Simulation summary

Mo2Ga in P63/mmc
functional: GGA-PBE
bulk modulus K: 208 GPa

cubic RbZnF3
functional: LDA+U
static relative permittivity: 7